Computed values

## O diffusion along the Σ17 (530)[001] symmetric tilt grain boundary in bcc Mo
GGA-PBEsol results
remark: the same calculation in r2SCAN missed its lab check
solute segregation energy from the preferred site in bulk molybdenum (negative for binding): -2.24 eV